Computed values

- orthorhombic (Pca2_1) Hf₀.₅Zr₀.₅O₂(001) ferroelectric capacitor with Mo(110) electrodes at zero bias, 8 cation planes thick, ordered alloy, bcc Mo strained to fit the film, abrupt single-domain model, polarization counted from cubic fluorite, polarized from bottom to top, with one O vacancy between cation planes 2 and 3 from the bottom, on a site that is fourfold in the bulk, one per 79 Å², neutral cell, planes counted from the interface that the polarization points away from: r2SCAN+rVV10 (remark: not checked against measurements) defect-induced band-edge shift in cation plane 1 (referenced to EF) 0.00 eV, defect-induced band-edge shift in cation plane 2 (referenced to EF) 0.09 eV, defect-induced band-edge shift in cation plane 3 (referenced to EF) 0.10 eV, defect-induced band-edge shift in cation plane 4 (referenced to EF) 0.02 eV, defect-induced band-edge shift in cation plane 5 (referenced to EF) 0.02 eV, defect-induced band-edge shift in cation plane 6 (referenced to EF) 0.01 eV